{"formula": "clean TiN(100) surface", "case": "reaction [C2H3O2]* + MoCp2H2 → H* + [C2H3O2]MoH(C5H5)2* (MoCp2H2 = bis(cyclopentadienyl)dihydridomolybdenum) at a full inhibitor layer of acetic acid (bound by AcOH → C2H3O2* + ½ H2; 5.6 per nm²), in-plane cell area 1.78 nm²", "xc": "rev-vdW-DF2//r2SCAN+rVV10", "remark": "not checked against measurements", "reaction energy from the separated reactants to the adsorbed products [eV]": 1.85}
{"formula": "Ge(100)-(2×1):Cl with one Cl per dimer atom", "case": "etch step (*Ge)2(*GeCl)GeCl + HF(g) → (*Ge)2(*GeCl)GeF + HCl(g) (HF replacing Cl), A_cell = 1.28 nm²", "xc": "transition-state theory on rev-vdW-DF2//r2SCAN+rVV10", "remark": "r2SCAN+rVV10 missed its lab check on barriers", "base-10 logarithm of the reaction rate in s⁻¹ per unoccupied site, starting from the gaseous reactant at 1 Torr and 25 °C": -7.8, "base-10 logarithm of the reaction rate in s⁻¹ per unoccupied site, starting from the gaseous reactant at 1 Torr and 250 °C": -3.3, "base-10 logarithm of the reaction rate in s⁻¹ per unoccupied site, starting from the gaseous reactant at 1 Torr and 600 °C": -0.8, "log10 of the rate constant in s⁻¹ for reaction from the adsorbed state at 25 °C": -1.9, "log10 of the rate constant in s⁻¹ for reaction from the adsorbed state at 250 °C": 4.4}
{"formula": "4H-SiC", "sg": "P63mc", "case": "F on C's site next to a vacancy of Si, 4H polytype, charge -2, spin 1/2, on the hexagonal site of Si and the quasi-cubic site of C, about C1 symmetry, nucleus: F with 1 Si at 1.63 Å, part of the defect, 2.75 Å from the atom with the most spin", "xc": "DD-PBE0 on HSE06 geometries", "isotropic part of the fluorine-19 hyperfine coupling [MHz]": 29.1, "anisotropic ¹⁹F hyperfine constant b (A∥ = a + 2b) [MHz]": 12.6, "local spin population from Voronoi analysis [electrons]": 0.012}
{"formula": "amorphous In-Ga-Zn oxide (In:Ga:Zn = 5:1:6)", "case": "In atom (with a share of the trapped electrons; neighbours O at 2.08, 2.16, 2.27 and 2.30 Å; nearest metal Ga at 2.85 Å; 1.77 Å from the defect) at an O vacancy (charge 0; the missing O was bonded to 1 In, 1 Ga and 2 Zn; nearest metals Ga at 1.7 Å, In at 1.8 Å, Zn at 1.9 Å, Zn at 2.8 Å and Zn at 2.9 Å)", "xc": "r2SCAN meta-GGA", "remark": "such values missed their lab check, which had only other elements; a learned potential made the glass", "¹¹⁵In C_Q [MHz]": -166, "EFG tensor asymmetry": 0.73}
{"formula": "zinc blende AlN with Zr on 6.25% of the cation sites and compensating vacancies on 2.08% of the cation sites", "case": "stress-free, one quasi-random Al44Zr3N48 cell", "xc": "HSE06 on r2SCAN+rVV10 geometries", "remark": "not checked against measurements", "VBM position with the wurtzite VBM as zero, anion-aligned [eV]": -0.14, "lowest unoccupied level relative to that of the wurtzite phase, aligned at the anions [eV]": -0.94}
{"formula": "substitutional Zn (Ru site, 4.2 Å deep) in Ru/Si-terminated RuSi(110) (CsCl prototype)", "xc": "r2SCAN+rVV10 on rescaled rev-vdW-DF2 geometries", "remark": "the same calculation in rev-vdW-DF2 missed its lab check on pure metals", "formation energy of substitutional Zn on the Ru site (referenced to the elemental solids) [eV]": 3.10}
{"formula": "amorphous Si2N2O substrate exposing 1.7 NH2, 3.4 OH and 3.4 NH sites per square nanometer", "case": "Si3H8 adsorbed, in-plane cell area 1.18 nm²", "xc": "transition-state theory on rev-vdW-DF2//r2SCAN+rVV10", "remark": "not checked against measurements; one patch of a glass that a learned potential made; the slab has a lower form", "log10 k_des (k_des in s⁻¹) for desorption of the intact molecule at 150 °C": 12.4}
{"formula": "amorphous InGaZnO4 of low density (5.24 g/cm³)", "case": "In atom (bonded to 5 O at 2.08 to 2.31 Å), defect-free, quenched sample 6", "xc": "r2SCAN with semicore states", "remark": "such values missed their lab check, which had only other elements; a learned potential made the glass", "¹¹⁵In C_Q [MHz]": 383}
{"formula": "β-Si3N4(0001) functionalized with NH2 at 6.0/nm² and NH at 6.0/nm²", "case": "band of the antisymmetric N-H stretch of NH2 bonded to Si (one mode per cell) at the reacting site after the step N-H* + MoF6 → N-MoF5* + HF, 1.5 nm² per periodic cell", "xc": "DFT (PBEsol)", "remark": "the product may have lower forms", "average length of the stretching bonds [angstrom]": 1.022}
{"formula": "SiO2/GaN structure with polar interfaces", "case": "N atom (bonded to 1 Si at 1.80 Å and 3 Ga at 1.94 to 1.97 Å; 0.7 Å into the GaN from the interface at the N face (000-1) of GaN) in a stack", "xc": "r2SCAN ΔSCF on HSE06 geometries", "remark": "atoms' shifts narrowly missed their lab check; one small model of the interface", "ΔBE(N 1s) vs. the GaN interior mean [eV]": 0.31}
{"formula": "amorphous phase of HfSiO4", "case": "one N2 molecule, bottleneck of one cell, d(center–nearest atom) = 1.55 Å in the unperturbed host, guest–host d_min = 2.42 Å for N···O", "xc": "PBE0-D3(BJ) on r2SCAN+rVV10 geometries", "remark": "not checked against measurements; a learned potential made the glass; bonds of the glass change; what the saddle joins is unconfirmed; the top is approximate, as no saddle converged", "activation energy for permeation, from the gas phase to the top of the easiest path through the glass [eV]": 1.94, "energy barrier for diffusion along the easiest path through the glass (highest point minus lowest-energy site) [eV]": 1.93}
{"formula": "gas-phase dissociative ionization e⁻ + LaMeCl2 → LaCl2 + CH3⁺ + 2 e⁻", "xc": "ωB97M-V//ωB97X-D3(BJ)", "remark": "not checked against measurements", "reaction threshold energy from thermochemistry at 0 K [eV]": 12.60}
{"formula": "Ru(0001) (clean surface)", "case": "reaction HfCp2Me2 → C12H15Hf* + H* (by C-H scission; HfCp2Me2 = bis(cyclopentadienyl)dimethylhafnium), supercell area 1.01 nm², p_gas = 10 Pa", "xc": "transition-state theory on r2SCAN+rVV10", "remark": "this method missed its lab check on sticking probabilities; a lower path may exist; with estimated vibrations", "log10 of the first-order pre-exponential factor for reaction of the adsorbed species in s⁻¹ at 250 °C": 10.6, "log10 of the first-order rate constant for reaction of the adsorbed species, in s⁻¹, at 250 °C": 7.3}
{"formula": "5-atom Pt cluster on the bare (001) surface of tetragonal, β-Mo2N-type W2N", "case": "most stable flat-lying geometry", "xc": "DFT (PBEsol)", "remark": "the surface is metastable, as it has a lower form", "smallest Pt-Pt separation within the cluster [angstrom]": 2.70, "shortest bond length to surface N [angstrom]": 2.39, "net atomic charge summed over the cluster, Bader method [e]": -3.06, "μ_spin(cluster), Hirshfeld [Bohr magnetons]": 0.0, "E_adh, frozen free-cluster reference (positive = bound) [eV]": 23.47}
{"formula": "bare Si(100), with buckled dimers (p(2×2))", "case": "C atom (bonded to 3 H and C) of intact adsorbed EtOH, coverage 0.85 per nm²", "xc": "r2SCAN ΔSCF on r2SCAN+rVV10 geometries", "BE(C 1s) relative to E_vac of the surface prior to adsorption (single-line experimental calibration) [eV]": 291.05}
{"formula": "(benzene)(1,3-cyclohexadiene)ruthenium adsorbed on bare W(110)", "case": "coverage 0.88 per nm², intact", "xc": "rev-vdW-DF2", "remark": "the same calculation in r2SCAN+rVV10 missed its lab check; partly dissociated, with a bond stretched by over 18%", "adsorption energy E_ads (negative = exothermic) [eV]": -3.29}
{"formula": "CH3C* on Ir(211)", "case": "slab cell with a surface area of 1.09 nm²", "xc": "rev-vdW-DF2", "remark": "a forced packing, past saturation", "E_form per adsorbate (mean, 12.8 nm⁻², reference states CH4(g), H2(g)) [eV]": 2.10}
{"formula": "lone Al atom on a substrate-free pristine 1H-MoTe2 single layer", "xc": "RPBE on r2SCAN+rVV10 geometries", "remark": "not checked against measurements; a trap on the path costs more to leave", "permeation barrier across the sheet, referenced to the landing site [eV]": 1.54}
{"formula": "gas-phase dissociation (SiMe2OMe)2O⁺ (rearranged) → (CH3)2SiOSi(CH3)2OCH3 + OCH3⁺ (rearranged)", "case": "parent molecule: 1,3-dimethoxytetramethyldisiloxane", "xc": "ωB97M-V//ωB97X-D3(BJ)", "remark": "not checked against measurements", "E_diss at 0 K [eV]": 3.91}
{"formula": "electron-impact ion-pair formation from gas-phase ReCl4 giving ReCl3⁺ and Cl⁻", "xc": "ωB97M-V//ωB97X-D3(BJ)", "remark": "not checked against measurements", "reaction threshold energy from thermochemistry at 0 K [eV]": 7.94}
{"formula": "Al5Mo", "sg": "R-3c", "case": "Al excess of 0.2 at.%", "xc": "PBEsol + dilute-defect thermodynamics", "remark": "the same calculation in r2SCAN missed its lab check on diffusion in compounds; a lower path may exist", "c-axis effective activation energy for diffusion mediated by Al interstitials at 300 °C, E_f + E_m [eV]": 4.73, "c-axis effective activation energy for diffusion mediated by Mo interstitials at 300 °C, E_f + E_m [eV]": 7.88}
{"formula": "clean W(110) vs. amorphous SiO2 with 4.1 OH/nm²", "case": "initial uptake of (cyclopentadienyl)tris(dimethylamido)hafnium after the inhibitor benzenethiol (100 Pa; a full layer wherever it stays), precursor pressure of 10 Pa", "xc": "transition-state theory on rev-vdW-DF2//r2SCAN+rVV10 (no better than guessing on published processes)", "remark": "this method missed its lab check on sticking probabilities; first steps on ideal surfaces, not a film's selectivity; one patch of a glass that a learned potential made; the slab has a lower form; this approach missed its lab check on selectivity; uptake on W(110) is rough", "log10 of the uptake rate ratio of W(110) to SiO2 at 150 °C": -7.7, "log10 of the uptake rate ratio of W(110) to SiO2 at 250 °C": -8.3, "log10 of the uptake rate ratio of W(110) to SiO2 at 350 °C": -8.7}
{"formula": "a-SiO2 with a surface OH coverage of 4.1 per nm²", "case": "reaction O-[C6H12BO2]* + MoCl5 → O-MoCl4* + [C6H12BO2]Cl at a full inhibitor layer of pinacolborane (bound by HBpin + H* → BC6H12O2* + H2; 2.8 per nm²), less one molecule per cell,, in-plane cell area 1.45 nm²", "xc": "HSE06-D3(BJ)//r2SCAN+rVV10", "remark": "not checked against measurements; one patch of a glass that a learned potential made; the slab has a lower form", "TS energy relative to separated reactants [eV]": 1.14, "reaction barrier from the adsorbed state [eV]": 2.03, "reaction energy from the separated reactants to the adsorbed products [eV]": 0.16, "reaction energy between isolated reactants and isolated products [eV]": 0.77}
{"formula": "PH3 on Si-terminated tetragonal MoSi2(112)", "xc": "optB88-vdW//rev-vdW-DF2", "remark": "the same calculation in rev-vdW-DF2 missed its lab check on binding energies", "adsorption free energy in the harmonic approximation at 200 °C and 10 Pa [eV]": 0.52, "adsorption free energy in the harmonic approximation at 300 °C and 10 Pa [eV]": 0.73, "adsorption free energy in the harmonic approximation at 400 °C and 10 Pa [eV]": 0.95}
{"formula": "dissociative ionization of gas-phase CF3Cl by electron impact to give CF2Cl⁺ + F + 2e⁻", "xc": "PBE0-D3(BJ)//ωB97X-D3(BJ)", "reaction threshold energy from thermochemistry at 0 K [eV]": 13.63}
{"formula": "NH2* adlayer on ε-TaN(10-11) (N termination)", "case": "slab cell with a surface area of 1.12 nm²", "xc": "optB88-vdW//rev-vdW-DF2", "remark": "not checked against measurements; the surface itself rearranges", "E_form per adsorbate (mean, 11.6 nm⁻², reference states NH3(g), H2(g)) [eV]": -0.86}
{"formula": "amorphous Al2O3 with 7.2 OH per nm²", "case": "Mo(C6H6)2 adsorbed on a full inhibitor layer of acetylacetone (enol) (bound by Hacac + OH* → C5H7O2* + H2O; 3.6 per nm²), 1.11 nm² cell", "xc": "transition-state theory on r2SCAN+rVV10", "remark": "not checked against measurements; a structure isn't fully relaxed; one patch of a glass that a learned potential made; the slab has a lower form; with estimated vibrations", "Arrhenius E_des for intact molecular desorption at 250 °C [eV]": 0.56, "base-10 logarithm of the Arrhenius A factor for non-dissociative desorption in s⁻¹ at 250 °C": 16.4, "log10 k_des (k_des in s⁻¹) for desorption of the intact molecule at 150 °C": 9.7, "log10 k_des (k_des in s⁻¹) for desorption of the intact molecule at 250 °C": 11.0, "log10 k_des (k_des in s⁻¹) for desorption of the intact molecule at 350 °C": 11.9}
{"formula": "gaseous AlH2(NH3)⁺", "case": "singlet, cation of: amminedihydridoaluminium", "xc": "ωB97X-D3(BJ)", "q_Hirshfeld(Al) [e]": 0.75, "partial charge (Hirshfeld) per terminal H on the central Al [e]": -0.10, "Hirshfeld ligand charge q(NH₃) [e]": 0.46}
{"formula": "the reaction HCOOH* → HCOO* + H* on Cu(111)", "xc": "optB88-vdW//rev-vdW-DF2", "remark": "the same calculation in rev-vdW-DF2 missed its lab check", "barrier height from the adsorbed reactant to the transition state [eV]": 0.63, "E_TS − E(gas-phase reactant) [eV]": 0.16}
{"formula": "a-InGaZnO (In:Ga:Zn = 4:2:3)", "case": "O atom (bonded to 2 In and 1 Ga; 2.53 Å from the defect) at interstitial H (charge -1; as H on metal; nearest metals In at 1.8 Å, In at 2.2 Å, Zn at 2.4 Å, In at 2.5 Å and In at 3.1 Å)", "xc": "r2SCAN meta-GGA", "remark": "such values missed their lab check; a learned potential made the glass; usually not the lowest form at this charge", "¹⁷O quadrupolar coupling constant C_Q [MHz]": 5.15, "EFG tensor asymmetry": 0.42}
{"formula": "Co(0001) (clean surface)", "case": "bis(ethylcyclopentadienyl)ruthenium adsorbed on a full inhibitor layer of butanethiol (bound by BuSH → C4H9S* + ½ H2; 6.1 per nm²), in-plane cell area 1.47 nm²", "xc": "transition-state theory on optB88-vdW//r2SCAN+rVV10", "remark": "not checked against measurements; with estimated vibrations", "log10 k_des (k_des in s⁻¹) for desorption of the intact molecule at 150 °C": 11.5, "log10 k_des (k_des in s⁻¹) for desorption of the intact molecule at 250 °C": 12.8}
{"formula": "(0001)-oriented wurtzite Al0.67Sc0.33N between short-circuited titanium-terminated TiN(111) electrodes", "case": "8 cation planes thick, ordered alloy with zigzag chains of the rarer cation, rock-salt TiN strained to fit the film, abrupt single-domain model, with 2/3 N added for each outermost cation at its top interface, polarized toward the top interface, planes counted from the interface that the polarization points away from", "xc": "r2SCAN+rVV10", "remark": "not checked against measurements; the electrode is strained by up to 5.6%", "average atoms-in-molecules (AIM) charge per cation in cation layer 7 [e]": 2.23, "average atoms-in-molecules (AIM) charge per cation in cation layer 8 [e]": 2.20}